Calculated properties

An In atom (with a share of the trapped electrons; neighbours O at 2.22, 2.31, 2.36 and 2.43 Å; nearest metal Zn at 2.96 Å; 2.47 Å from the defect) at interstitial H (charge -1; as a hydroxyl; nearest metals Zn at 2.4 Å, In at 2.5 Å, In at 2.5 Å, In at 2.6 Å and Ga at 2.9 Å) in low-density non-crystalline InGaZnO4 (mass density 5.53 g/cm³) was studied in DFT (r2SCAN) (remark: not checked against measurements; a learned potential made the glass; it may ionize in a larger cell; metals trap two of the electrons, and in HSE06 such forms are almost never as stable as charge +1; without the cell's charged background, about 0.2 eV higher per unit of positive charge; with the core hole its sign may differ), where its initial-state In 1s binding energy relative to the average for indium in the defect-free film equals 0.34 eV and its initial-state ΔBE(In 1s) vs. the same atom without the defect equals 0.04 eV.